{"formula": "(-111) crystal plane of beta-phase ZrF4, as a surface", "case": "top Zr atom (originally bonded to 6 F) carrying 2 OCH3 (the surface has 2 F fewer), 1.80 nm² surface cell", "xc": "r²SCAN+rVV10", "Zr Bader charge [e]": 2.79, "Σq_Bader over the ligands [e]": -1.12, "outward relaxation of the Zr atom [Å]": -0.04, "shortest Zr–surface bond length [Å]": 2.03, "number of surface bonds retained by the Zr atom": 4}
{"formula": "(100) crystal plane of beta-phase ZrF4, as a surface", "case": "top Zr atom (originally bonded to 6 F) carrying 1 Br (the surface has 1 F fewer), 1.54 nm² surface cell", "xc": "r²SCAN+rVV10", "Zr Bader charge [e]": 2.75, "outward relaxation of the Zr atom [Å]": 0.00, "shortest Zr–surface bond length [Å]": 2.01, "number of surface bonds retained by the Zr atom": 5}